At the HISS level, an oxygen-vacancy complex in diamond (carbon) (net spin moment: 0 μB for charge +2, 1 μB for charge +1) (remark: may be a broken-symmetry spin state; such barriers missed their lab check, and real ones can be far lower) shows a classical capture barrier from the configuration-coordinate curves (hole capture at charge +1) of 0.00 eV and a Marcus capture barrier (hole capture at charge +1) of 0.00 eV.
At the DFT-HSE06 level, near-interface P vacancy in a pseudomorphic In0.5Ga0.5P/GaAs(001) heterostructure (3.5 Å from interface 1 on the In0.5Ga0.5P side, at a site with 2 Ga and 2 In nearest neighbours) (remark: one site in one model; this method missed its lab check) shows an isotropic Ga-69 hyperfine coupling of the atom with the most spin (charge state 0) of 2027.2 MHz.